Calculated properties

Compound  System  Functional  Remark  Result
splitting of surface-bound HI into adsorbed hydrogen and iodine atoms on Ru(0001)  -  rev-vdW-DF2  not checked against measurements  reaction energy E_rxn, non-interacting separate adsorbates -2.42 eV
gas-phase ion-pair formation e⁻ + ScCl2(NEtMe) → ScCl2⁻ + NEtMe⁺ (rearranged) + e⁻  -  r2SCAN-D4//ωB97X-D3(BJ)  not checked against measurements  minimum energy thermochemically required for the reaction at 0 K 7.71 eV
overall ALD reaction Mo(CH2CHCHCH2)3(g) + 3 CH3CH2OH(g) → Mo(s) + 3 CH3CHO(g) + 6 C2H4(g)  -  optB88-vdW//rev-vdW-DF2  this method missed its lab check, putting depositions too far uphill  electronic energy change of the reaction, ΔE 2.63 eV; ΔG at 200 °C with each gas at 1 bar -2.11 eV; ΔG at 300 °C with each gas at 1 bar -2.98 eV; ΔG at 400 °C with each gas at 1 bar -3.85 eV
Σ5 (310)[001] symmetric tilt coincidence-site-lattice boundary in CsCl-type NiAl with Si occupying the Al site  one solute atom per 0.78 nm²  r²SCAN  not checked against measurements; the host has moments that may be an artifact  Rice-Wang change in work of separation per solute atom, solute at its most stable site on either fracture surface (negative if embrittling) -0.27 eV; solute-induced change in work of separation, with the solute at its most stable site on either fracture surface -0.06 J/m2; ΔE_seg,surf vs substitutional site in bulk NiAl, most stable site on either fracture surface, negative if bound -0.54 eV